DFT results

Crystal & Symmetry & Method & Shear elastic modulus [GPa] & E [GPa] \\
\hline
Y8Ru3Pt21 & Fm-3m & DFT (r2SCAN) & 79 & 206 \\
orthorhombic WFeAl$_{2}$Si$_{2}$ & F222, #22 & DFT (r2SCAN) & 120 & 298 \\
Co2Ge3 & P-3m1 & DFT (r2SCAN) & 37 & 102 \\
Ca3MgSnTe5 & R3m & DFT (r2SCAN) & 26 & 64 \\
orthorhombic K$_{2}$ReO$_{3}$ & Immm, #71 & DFT-PBEsol & 27 & 69 \\
MnTeO5 & P21/c & r²SCAN+U & 105 & 254 \\
tetragonal MnZr$_{4}$N$_{5}$ & I4/m, #87 & DFT (r2SCAN) & 153 & 379 \\
monoclinic Cd$_{2}$AlTaO$_{6}$ & P2$_{1}$/c, #14 & DFT (r2SCAN) & 103 & 267 \\
monoclinic MgZn$_{7}$Ge$_{4}$O$_{16}$ & P2, #3 & DFT (r2SCAN) & 80 & 210 \\
triclinic Pd$_{8}$AsS$_{7}$ & P1, #1 & DFT (r2SCAN) & 25 & 70 \\
cubic Fe$_{2}$Pt$_{6}$Be & Fm$\bar{3}$m, #225 & DFT (r2SCAN) & 45 & 126 \\
HfSnO4 & P2/c & r²SCAN+rVV10 & 87 & 228 \\